DFT-PBE run on gallium phosphate in C2 finished: net spin moment = 0.00 μB/atom